Calculated properties

Compound, Symmetry, Functional, Remark, Mixing energy relative to LiAlO2 and LiGaO2 in the R-3m structure [meV atom⁻¹]
Li3Al2GaO6, C2/m, RPA@r2SCAN, doubtful: it includes the strain energy of another functional's geometry, 7.161